| Crystal | Space group | Method | Remark | Energy of mixing from GaN and ScN in the F-43m structure [meV/atom] |
|---|---|---|---|---|
| ordered Sc0.5Ga0.5N | #1 | LDA | doubtful: it includes the strain energy of another functional's geometry | 70.34 |